Simulation summary

compound	space group	system	theory	remark	result
m-ZrO$_2$	-	Nb-Mg pair ($\mathrm{Nb_{Zr}}$–$\mathrm{Mg_{Zr}}$), charge -2, spin 1/2, about C1 symmetry, nucleus: O with 3 Zr at 2.15 to 2.26 Å and 1 Nb at 2.21 Å, 2.21 Å from the atom with the most spin	r²SCAN on HSE06 geometries	in a test radical the isotropic part was over 25% off the all-electron value	isotropic ¹⁷O hyperfine coupling a -1.51 MHz; axial ¹⁷O hyperfine coupling b (A∥ = a + 2b) -2.76 MHz
gallium arsenide (GaAs)	#216	titanium on the gallium sublattice at the As-core 90° Shockley partial dislocation, Burgers vector 1/6⟨112⟩, line along ⟨110⟩, glide plane (111), core structure: glide set, with the double-period reconstruction, one defect per 16.0 Å of line	HSE06 on r²SCAN geometries	the same calculation in r2SCAN missed its lab check in Si; includes the potential of a charged line, which depends on the cell	binding energy to the dislocation (positive if they attract, Fermi level at mid-gap, charge -1 at the core and 0 in the bulk) 0.75 eV; binding energy to the dislocation (positive if they attract, charge -1) 1.24 eV
a single V adatom on Rh(110)	-	-	DFT (PBEsol)	the same calculation in r2SCAN+rVV10 missed its lab check on barriers; the adatom is metastable, as it's lower once it enters or rearranges the surface; a lower route may have been missed; functionals disagree on its spin	barrier for exchange with a surface atom 0.308 eV
a-In–Ga–Zn–O with cation ratio In:Ga:Zn = 1:3:6	-	O vacancy with one H 2.4 Å away (charge 0; as H on metal; the missing O was bonded to 1 Ga and 2 Zn; the metals nearest to the vacant site are Zn at 1.6 Å, Ga at 1.8 Å, Ga at 2.7 Å, Zn at 2.9 Å and Zn at 3.4 Å)	HSE06 on r²SCAN geometries	not checked against measurements; a learned potential made the glass; this form is never the stable one in HSE06	standard deviation of the whole ESR pattern from In, Ga and H hyperfine splittings 45.0 mT; standard deviation of the whole ESR pattern from In, Ga and H hyperfine splittings (without the nucleus that adds most) 9.2 mT; participation ratio of the spin (as a share of a cell of about 150 atoms) 0.052
H2 adsorbed on Mo(321) precovered with 6.3 I per nm²	-	1.11 nm² cell	r²SCAN+rVV10//rev-vdW-DF2	the same calculation in rev-vdW-DF2 missed its lab check on clean surfaces; an adsorbed state may be short-lived	adsorption energy (negative if bound) -0.04 eV
diamond cubic Si	-	Cu-Sn pair ($\mathrm{Cu_{i}}$–$\mathrm{Sn_{Si}}$), net spin 0 μB at charge +1 and 1 μB at charge 0	DFT (r2SCAN)	depends on the cell's size; this method missed its lab check	transition level above valence band (+1/0) 0.68 eV; transition level below conduction band (+1/0) 0.09 eV
gaseous AsOF	-	name: fluorooxoarsenic	G0W0@ωB97X-D3(BJ)//ωB97X-D3(BJ)	-	binding energy of occupied level 1 (counted from the highest, with levels of like energy grouped) 11.8 eV; binding energy of occupied level 2 (counted from the highest, with levels of like energy grouped) 12.8 eV; binding energy of occupied level 3 (counted from the highest, with levels of like energy grouped) 15.8 eV; binding energy of occupied level 4 (counted from the highest, with levels of like energy grouped) 15.9 eV; binding energy of occupied level 5 (counted from the highest, with levels of like energy grouped) 20.0 eV
amorphous In-Ga-Zn oxide (In:Ga:Zn = 3:1:1)	-	O atom (neighbours In at 2.13 Å (which has 5 O), In at 2.13 Å (6 O), In at 2.14 Å (6 O), In at 2.35 Å (5 O)), defect-free, quenched sample 8, 1 eV broadening, energy scale calibrated to ZnO's measured peak	LAK with a full core hole on r²SCAN geometries	not checked against measurements; a learned potential made the glass	peak cross-section of the O K-edge absorption (1st of 2 peaks) 1.12 Mb; peak cross-section of the O K-edge absorption (2nd of 2 peaks) 0.81 Mb
indium gallium oxide (amorphous, 1 In per 2 Ga)	-	In atom (bonded to 5 O; 3.16 Å from the defect) at interstitial H (charge -1; as a hydroxyl; nearest metals Ga at 2.5 Å, Ga at 2.6 Å, In at 2.7 Å, In at 3.2 Å and Ga at 3.2 Å)	DFT (r2SCAN)	such values missed their lab check, which had only other elements; a learned potential made the glass; metals trap two of the electrons, and in HSE06 such forms are almost never as stable as charge +1	quadrupole coupling C_Q of ¹¹⁵In 241 MHz; field-gradient asymmetry η 0.55
reaction Ni(tmeda)Cl* + Al(CH3)3Cl* → Ni(tmeda)(CH3)Cl* + Al(CH3)2Cl* on Al/Ni-terminated NiAl(110)	-	tmeda: tetramethylethylenediamine	harmonic transition-state theory on r²SCAN+rVV10//rev-vdW-DF2	the same calculation in rev-vdW-DF2 missed its lab check on barriers; a lower minimum lies just before the saddle; only an estimate, as no saddle converged; further bonds break past the saddle	log10 of the forward rate constant in s⁻¹ (200 °C, per site at unit coverages) 2.8; log10 of the forward rate constant in s⁻¹ (300 °C, per site at unit coverages) 4.5; log10 of the forward rate constant in s⁻¹ (400 °C, per site at unit coverages) 5.7
hydroxylated β-Ga$_2$O$_3$(010) surface with 5.8 terminal and 5.8 bridging OH groups per nm²	-	surface O atom (bonded to H and Ga, and to Ga of the adsorbate; 0.3 Å below the adsorbate-free surface's top heavy atom) beside the adsorbed product of the step O-GaEt2* + O3 → O-GaEt(CH2CH2-OOOH)* (earlier: GaEt3 binds at O-H and loses Et as C2H6), coverage 0.73 per nm²	HSE06 ΔSCF on r²SCAN+rVV10 geometries	its lab check passed, but had no case like this; the product may have lower forms	core-level O 1s binding energy (from the vacuum level of the adsorbate-free surface, calibrated to one measured line) 537.45 eV; core-level O 1s binding-energy shift (relative to the substrate's own line) 1.70 eV
(0001)-oriented wurtzite Ga$_{0.67}$Sc$_{0.33}$N between short-circuited aluminum-terminated RuAl(001) electrodes	-	8 cation planes thick, ordered alloy with zigzag chains of the rarer cation, CsCl-type RuAl strained to fit the film, abrupt single-domain model, planes counted from the interface that the polarization points away from	r²SCAN+rVV10	not checked against measurements	density of states at the Fermi level in cation plane 7 0.020 per eV per cation; density of states at the Fermi level in cation plane 8 0.092 per eV per cation
non-crystalline InGaZnO$_4$ formed by cooling at 3 kelvin per picosecond	-	O atom (bonded to 2 In, 1 Ga and 1 Zn; 3.48 Å from the defect) at an O vacancy with one H 4.4 Å away (charge +1; as H on metal; the missing O was bonded to 2 Ga and 1 Zn; the metals nearest to the vacant site are Ga at 1.8 Å, Ga at 2.0 Å, Zn at 2.7 Å, Zn at 2.9 Å and Zn at 3.2 Å)	DFT (r2SCAN)	not checked against measurements; a learned potential made the glass; without the cell's charged background, about 0.2 eV higher per unit of positive charge; with the core hole its sign may differ	initial-state O 1s binding-energy shift (relative to its element's mean in the defect-free film) 0.34 eV; initial-state O 1s binding-energy shift (relative to the same atom without the defect) -0.14 eV
missing O atom with N added, near the boundary of amorphous Al$_2$O$_3$ on amorphous InGaZnO$_4$	-	1.4 Å into the amorphous Al2O3 from interface 2	hybrid DFT (HSE06)	one site in one model; the passivant doesn't stay bonded at the defect; this method missed its lab check	isotropic N-14 hyperfine coupling of the atom with the most spin (charge state +4) 43.6 MHz
dissociation of adsorbed SiCl$_2$ into adsorbed SiCl and Cl on the F-covered, Si-terminated Mo$_3$Si(110) surface (14.8 F nm⁻²)	-	1.35 nm² cell	RPBE//rev-vdW-DF2	not checked against measurements; the surface itself rearranges; the layer rearranges into a lower form than its reference; the layer rearranges into a higher form than its reference, and a lower one may exist; the layer has a lower arrangement that the search missed; may include a further rebuilding of the surface	reaction energy (each species adsorbed separately) 0.25 eV
diffusion of the Si vacancy along the coincidence interface of tetragonal MoSi2(110) with N-terminated WC-type TaN(0001)	-	matched at 4:9 surface cells, rotated by 0.1°, TaN strained by 2.8% and 2.5%	RPBE	the same calculation in r2SCAN missed its lab check; an idealized interface	migration barrier in the easiest direction minus the bulk's, plus the segregation energy -0.26 eV